DFT results

[r2SCAN+U shifted to the HSE06 gap] LaBi3Ni4O12 [No. 1]: RI at 589 nm (vibration direction 44° from a) = 2.62, real part of the refractive index at 589 nm with the electric field 47° off the b axis = 2.86, n(589 nm) at 16° from c = 3.31